According to LDA, trigonal TeS₂ (P3̄m1, trigonal) (remark: doubtful: it includes the strain energy of another functional's geometry) has an energy relative to the P212121 structure of -174.5 meV/atom.